* vacuum-separated HfO$_2$ (011) slab containing 4 cation layers and constructed from the monoclinic structure (space group P21/c), clean surface: HSE06 on r2SCAN+rVV10 geometries (remark: not checked against measurements; the k-mesh can miss a band edge) ionisation energy (mean of both faces) 7.16 eV, electron affinity (mean of both faces) 1.69 eV, calculated band gap (counting any surface states) 5.47 eV
* a free-standing (111) film of 5 cation layers cut from monoclinic (P21/c) ZrO2, with 1 HCl taken up on each face per 49 Å² cell: r2SCAN+rVV10 (remark: the same calculation in HSE06 missed its lab check; sensitive to the arrangement of H; the k-mesh can miss a band edge) ionisation energy (from the bulk band edge, mean of both faces) 8.07 eV
* vacuum-separated Hf$_{0.5}$Zr$_{0.5}$O$_2$ (110) slab containing 8 cation layers and constructed from the monoclinic structure (space group P21/c), alternating Hf/Zr layers, coverage of 5 H$_2$O per 38 Å² surface cell on each side: r2SCAN+rVV10 (remark: the same calculation in HSE06 missed its lab check; some molecules are loosely bound and turn easily; sensitive to the arrangement of H; the k-mesh can miss a band edge) ionisation energy (from the bulk band edge, face with the higher vacuum level) 6.84 eV, ionisation energy (from the bulk band edge, face with the lower vacuum level) 6.60 eV